First-principles data

Task: estimate the isotropic Eliashberg theory in r²SCAN result for Mo5C2 in C2/c.
Answer: T$_c$ obtained from the isotropic Eliashberg equations with the r²SCAN functional 9.9 K